compound, symmetry, system, functional, density of electronic states g(E) within roughly 0.2 eV on either side of the Fermi level [states/eV per atom]
Ta2W3Ti2, R-3m, on the lattice of Ta2W3Mo2, BEEF-vdW, 1.294